DFT results

r2SCAN+rVV10 predicts that the Ba2HgS3(100) surface in Pnma (outermost layer Ba, subsurface S) has a surface energy γ of 0.8 J/m^2.